Formula; Symmetry; Method; Remark; DOS near E_F (about ±0.2 eV) [states/eV per atom]
AlNb₂AsS₄; P-3m1, No. 164; DFT (PBE); doubtful; 0.185